the aqueous cleavage of the Si-N bond of Si(NH2)F2-NH2 (a cluster model of silicon nitride) by F⁻, 3 further explicit waters, etchant at 1 mol/L, associative path
functional: ωB97M-V/SMD//B3LYP-D4
remark: this method missed its lab check
electronic energy of the reactant complex relative to the separated reactants: -28.7 kJ/mol
electronic energy of the first transition state relative to the separated reactants (Si-O forms): -18.9 kJ/mol
electronic energy of the first intermediate relative to the separated reactants (adduct): -34.6 kJ/mol
electronic energy of the second transition state relative to the separated reactants (2 H transfers): -12.7 kJ/mol
electronic energy of the second intermediate relative to the separated reactants (adduct): -46.4 kJ/mol
electronic energy of the third transition state relative to the separated reactants (2 H transfers): -37.1 kJ/mol

CF3 adsorbed on Ir(211)
functional: RPBE//rev-vdW-DF2
remark: the same calculation in rev-vdW-DF2 missed its lab check
formation energy (against HF(g), CH4(g) and H2(g)): 2.56 eV

gaseous Nb(NtBu)F, name: (tert-butylimido)fluoroniobium
functional: B2GP-PLYP-D3(BJ)//ωB97X-D3(BJ)
remark: not checked against measurements; a ground state's spin is unsure
adiabatic electron affinity: 1.08 eV
anion vertical detachment energy: 1.40 eV

unsupported 8-cation-layer Hf0.5Zr0.5O2 (100) slab cleaved from the tetragonal P42/nmc phase, indexed with a = 3.6 Å, b = 3.6 Å, c = 5.2 Å, alternating Hf/Zr planes, (1×2) surface cell, unpassivated
functional: LDA on r2SCAN+rVV10 geometries
remark: not checked against measurements; the film left that phase as it relaxed, and what it became depends on the search
excess energy per surface area (mean of both faces, relative to the crystal): 1.477 J/m²
energy relative to the bulk monoclinic (P21/c) phase: 512.0 meV per cation
magnitude of the difference between its faces' vacuum levels: 0.00 eV

the aqueous half-reaction [RuF3(H2O)3] + e⁻ ⇌ [RuF3(H2O)3]⁻
functional: ωB97M-V/SMD//B3LYP-D4 with no outer waters and a literature proton hydration energy
remark: this method missed its lab check; the method's mean absolute error on like measurements is 0.49 V
standard reduction potential vs SHE: -0.60 V

reaction H2* → 2 H* on Ru(0001) precovered with 1.3 chd per nm², 1.59 nm² cell, chd: 1,3-cyclohexadiene
functional: r2SCAN+rVV10//rev-vdW-DF2
remark: not checked against measurements; the search may have missed a lower arrangement of the layer
reaction energy (each species adsorbed separately): -0.75 eV

freestanding (10-10)-oriented film of wurtzite ZnO (P63mc, 6 cation layers thick), 2×1 surface unit cell, area 34 Å², H2O adsorbed on both sides, 1 on each
functional: r2SCAN+rVV10
remark: not checked against measurements
energy relative to the bulk wurtzite (P63mc) phase and free H2O at 0 K: 112.2 meV per cation

layered hexagonal (held flat) AlN with B on 16.7% of the cation sites, clamped to the wurtzite phase's (0001) plane at -2% biaxial strain, one quasi-random Al40B8N48 cell
functional: DFT-LDA
remark: not checked against measurements
lattice constant a: 2.942 Å
lattice constant c: 5.001 Å